{"formula": "CdS", "sg": "P6₃mc", "case": "(21-30) slab, outermost layer a half-occupied layer of CdS, subsurface CdS, from the bulk band edges", "experiment": "CdS (phase not stated): ionisation energy 7.26 eV (photothreshold)", "xc": "DFT-HSE06", "ionization energy [eV]": 6.70}
{"formula": "AgAl₃As₂Te₂", "sg": "P-4m2", "case": "Te-on-Al antisite defect (TeAl), Wyckoff position 2f (0.5, 0.5, 0.28), growth conditions most favorable for the defect", "xc": "r2SCAN+rVV10 with HSE06 band edges", "defect formation enthalpy with the Fermi energy at midgap [eV]": 1.76}
{"formula": "ZrSnS₃", "sg": "Pnma", "case": "Sb substituting for Sn (SbSn), in the growth environment that most promotes this defect", "xc": "r2SCAN+rVV10 with HSE06 band edges", "remark": "further charges may be stable", "E_f(q = +1, E_F = E_VBM) [eV]": -0.76}
{"formula": "La2MoO6", "sg": "I41/acd", "case": "interstitial H", "xc": "r2SCAN with HSE06 band edges", "free-to-bound emission linewidth at room temperature (hole capture in charge state 0) [eV]": 0.66}
{"formula": "Zr₆FeGa₂", "sg": "P-62m", "case": "(10-10) slab, outermost layer Zr, subsurface Ga", "xc": "DFT-r2SCAN", "outward relaxation of surface Zr atoms relative to the slab center [Å]": -0.25}
{"formula": "witherite (BaCO3)", "sg": "Pnma", "case": "(101) surface, ending in 2 O over BaC", "xc": "DFT-r2SCAN", "offset of occupied surface levels above the VB edge [eV]": 0.21, "mean tensile surface stress (τ_11 + τ_22)/2 [N/m]": 0.3}
{"formula": "Ag₂AlBS₄", "sg": "I-4", "case": "S-on-Al antisite defect (SAl)", "xc": "DFT-HSE06", "remark": "further charges may be stable", "(−/3−) charge transition level above the VBM [eV]": 2.11, "(−/3−) charge transition level below the CBM [eV]": 1.12}
{"formula": "alpha-V₂O₅", "case": "Ti substituting for vanadium (Ti_V)", "xc": "DFT-HSE06", "(2+/+) charge transition level above the VBM [eV]": 1.43, "(2+/+) charge transition level below the CBM [eV]": 1.94, "(+/−) charge transition level above the VBM [eV]": 1.71, "(+/−) charge transition level below the CBM [eV]": 1.67}
{"formula": "Zn₂Sn₂AsP₃", "sg": "C2", "case": "O substituting for P (OP), 2b site (0, 0.78, 0.5)", "xc": "r2SCAN with HSE06 band edges", "remark": "further charges may be stable", "(+/−) charge transition level above the VBM [eV]": 0.72, "(+/−) charge transition level below the CBM [eV]": 0.68}
{"formula": "SnGe2Si", "sg": "I-42d", "case": "(110) surface, ending in Ge over SnSi", "xc": "DFT-r2SCAN", "mean tensile surface stress (τ_11 + τ_22)/2 [N/m]": 0.6}
{"formula": "La3Pd5Si", "sg": "Imma", "case": "(010) surface, ending in half a plane of Pd over LaPdSi", "xc": "DFT-r2SCAN", "WF [eV]": 4.07}
{"formula": "Gd₂B₄O₉", "sg": "P-1", "case": "(10-1) slab, outermost layer BO, subsurface O", "xc": "DFT-r2SCAN", "Gd magnetic moment (topmost sites, within atomic spheres) [μ_B]": 6.83}
{"formula": "Sr₆ScAl(BO₃)₆", "sg": "R-3", "case": "Gd substituting for Sr (GdSr)", "xc": "DFT-HSE06", "remark": "further charges may be stable; 4f levels left out", "(+/−) charge transition level above the VBM [eV]": 5.77, "(+/−) charge transition level below the CBM [eV]": 1.12}
{"formula": "Al7BN8", "sg": "Cm", "case": "Hf on Al's site, site 4b at 0.34 0.24 0.17", "xc": "DD-RSH-CAM", "ZPL energy for hole capture by the 0 charge state [eV]": 4.36, "reorganization energy for hole capture by the q = 0 defect [eV]": 1.11, "average vibrational quantum for hole capture by a center of charge 0 [meV]": 85, "HR factor S, lower limit (h⁺ capture, charge state 0)": 13.1, "classical barrier for nonradiative hole capture in charge state 0 [eV]": 2.37, "E_em (radiative h⁺ capture, initial charge 0) [eV]": 3.24}
{"formula": "InP₁₋ₓAsₓ (x = 0.511)", "sg": "F-43m", "case": "random mixed crystal", "xc": "DFT-HSE06", "theoretical E_g (with SOC) [eV]": 0.82, "theoretical band-gap bowing [eV]": 0.10}
{"formula": "SrV₄O₉", "sg": "P4/n", "case": "(111) slab, outermost layer O (out of VO₂), subsurface O (out of VO₂), VO (out of VO₂), O, VO (out of VO₂) and O", "xc": "r2SCAN+U", "theoretical E_g(surface) [eV]": 1.53}
{"formula": "graphite (C)", "sg": "P6₃/mmc", "case": "isolated Si impurity", "xc": "r2SCAN+rVV10", "remark": "it replaces C", "enthalpy of dissolution of the solute from its elemental form [eV]": 4.19, "enthalpy of solution at saturation [eV]": 4.84, "volume change [Å³ per solute atom]": 8.1, "strongest solute–vacancy binding energy among neighboring sites [eV]": 7.33}
{"formula": "NbRhSb", "sg": "F-43m", "case": "(100) slab, outermost layer NbSb, subsurface Rh", "xc": "DFT-r2SCAN", "WF [eV]": 4.07}
{"formula": "polar orthorhombic HfO₂", "case": "N diffusing interstitially, triply negative", "xc": "DFT-r2SCAN", "remark": "r2SCAN's barrier changed by -0.35 eV from the smaller supercell to the larger, so it may not be converged in the cell's size; this method missed its lab check", "activation energy for migration along [0 0 1] [eV]": 1.28}
{"formula": "TiSn₂O₄", "sg": "P4₂/mbc", "case": "Al substituting for Ti (AlTi)", "xc": "r2SCAN with HSE06 band edges", "remark": "further charges may be stable", "no. of unpaired e⁻ (charge 0)": 1, "no. of unpaired e⁻ (charge -1)": 0.00}
{"formula": "Na₁₄Mg₂Te₉", "sg": "P-3", "xc": "r2SCAN+rVV10 with HSE06 band edges", "Fermi-level limit for hole doping measured upward from the top of the valence band [eV]": 0.87, "E_C − E_F at the n-type dopability limit [eV]": 0.14}
{"formula": "Ag₂InGaO₄", "sg": "P-3m1", "case": "Si substituting for Ga (SiGa)", "xc": "r2SCAN with HSE06 band edges", "(+/0) charge transition level above the VBM [eV]": 1.70, "(+/0) charge transition level below the CBM [eV]": 0.05}
{"formula": "CrGe", "sg": "P213", "case": "dilute Ta solute", "xc": "DFT-r2SCAN", "remark": "it replaces Cr", "enthalpy of solution at saturation [eV]": 0.25, "volume change [Å³ per solute atom]": 4.6, "impurity moment μ_imp [μ_B]": 0.1}
{"formula": "Ag₂InGaSe₄", "sg": "I-4", "case": "vacancy on the Se sublattice (VSe)", "xc": "DD-RSH-CAM", "(2+/0) charge transition level above the VBM [eV]": 0.76, "(2+/0) charge transition level below the CBM [eV]": 0.84, "(0/−) charge transition level above the VBM [eV]": 1.54, "(0/−) charge transition level below the CBM [eV]": 0.06}